Computed values

## Ge<sub>5</sub>Si<sub>2</sub>C in Cmm2, external pressure of 8 GPa
DFT (PBEsol) results
volume: 17.4 Å³ per atom

## Pt<sub>4</sub>Ru<sub>2</sub>ScZr<sub>5</sub> in I4mm
DFT (PBEsol) results
volume: 17.6 Å³ per atom

## In<sub>2</sub>Bi<sub>2</sub>S<sub>5</sub>O in P1
DFT (PBEsol) results
volume: 22.9 Å³ per atom

## WZrCrN<sub>3</sub> in P3m1
DFT (PBEsol) results
volume: 10.0 Å³ per atom